Calculated properties

β-trisilicon tetranitride (space group P6_3/m, hexagonal), substitutional selenium impurity at the nitrogen site (SeN), isotropic average, 1 × 10²⁰ cm⁻³ defects of charge -1 at the N(2c) site on the C3 axis, excluding scattering by free carriers / HSE06 (partly with r²SCAN force constants) + T-matrix and Boltzmann transport (remark: the same calculation in r2SCAN missed its lab check on dopants that give free carriers; the defect's scattering is probably a little low; may not be converged in the phonon mesh; this method makes the pure crystal's conductivity far too high) / increase in thermal resistivity at 300 K 8.7 m K/kW